DFT results

RbHgGeF6 [P-1]
functional: DFT-HSE06
theoretical lowest direct bandgap: 5.53 eV
theoretical band-gap energy (incl. SOC): 5.51 eV
ρ_calc: 4.20 g/cc
energy above the convex hull of competing phases: 37 meV atom⁻¹